crystal; space group; functional; remark; enthalpy of formation [eV atom⁻¹]
TiNbSe; P4/nmm, No. 129; HSE06+D3(BJ); doubtful: it includes the strain energy of another functional's geometry; -0.87
BaHfP2; R-3m, No. 166; DFT-PBEsol; -; -1.17
Al3In3N3P2As; P1; PET-OMat-S (machine-learned potential); -; -0.36
HfAl12; Fm-3m, No. 225; DFT-PBEsol; -; 0.69
Sr3Rh7Cu2; R-3m, No. 166; PET-OMat-S (machine-learned potential); -; -0.17
Hf2VIn; P4/mmm, No. 123; SevenNet-l3i5 (machine-learned potential); doubtful: it relaxed to a cell whose proportions differ from the given one's by over 8%; -0.15
MnNiSi4; P4/mmm, No. 123; PET-OMat-S (machine-learned potential); -; -0.28
Ta4AuC2Sb; P-6m2, No. 187; MS-PBEl; doubtful: it includes the strain energy of another functional's geometry; -0.37
BaIr2In9; P6/mmm; MACE-MPA-0 (machine-learned potential); -; -0.27
Sc6MnZnN2; R32, No. 155; DFT (LDA); doubtful: it includes the strain energy of another functional's geometry; -0.90
SnGeTe3; P-31m, No. 162; rev-vdW-DF2; -; -0.13
MnFeSn2; P4/mmm, No. 123; DFT (LDA); "not the ground state; doubtful: it includes the strain energy of another functional's geometry"; 0.39